First-principles data

formula & case & theory & remark & result \\
\hline
Ru(0001)-(2×2) with 0.25 ML of O in hcp sites & surface Ru atom (bonded to 9 Ru, and to 2 C of the adsorbate; 1.1 Å below the adsorbate-free surface's top heavy atom; one of 2 alike) beside the adsorbed product of the step RuCp2 → Ru(C5H5)* + C5H5*, areal coverage of 0.99 per square nanometer & r2SCAN ΔSCF on r2SCAN+rVV10 geometries & its lab check passed, but had no case like this; the product may have lower forms & E$_B$(Ru 3d5/2) (E$_F$ = 0, calibrated to one experimental line) 279.80 eV; Ru 3d5/2 BE shift from the substrate signal -0.20 eV; initial-state component of the Ru 3d5/2 binding energy shift with respect to the substrate line -0.21 eV; ΔBE_final(Ru 3d5/2) vs. substrate peak 0.01 eV \\
RuAl(110) (clean surface) & surface Ru atom (bonded to 6 Al and 4 Ru, and to I of the adsorbate; 0.1 Å above the adsorbate-free surface's top heavy atom; one of 6 alike) beside intact adsorbed HfI4, areal coverage of 1.00 per square nanometer & RPBE ΔSCF on r2SCAN+rVV10 geometries & its lab check passed, but had no case like this; partly dissociated, with a bond stretched by over 18%; its calibration, in a metal, may not carry over & E$_B$(Ru 3d5/2) (E$_F$ = 0, calibrated to one experimental line) 278.60 eV \\